| Compound | Symmetry | System | Theory | Separation of the tungsten–carbon neighbours most extended by the load at 15% applied tensile strain [Å] | Separation of the tungsten–carbon neighbours most extended by the load at 18% applied tensile strain [Å] | Separation of the tungsten–carbon neighbours most extended by the load at 21% applied tensile strain [Å] | Separation of the tungsten–carbon neighbours most extended by the load at 24% applied tensile strain [Å] | Separation of the tungsten–carbon neighbours most extended by the load at 27% applied tensile strain [Å] |
|---|---|---|---|---|---|---|---|---|
| WC | P-6m2 | WC-type structure, in uniaxial strain normal to (10-10), lateral lattice held | DFT (r2SCAN) | 2.414 | 2.476 | 2.550 | 2.634 | 2.732 |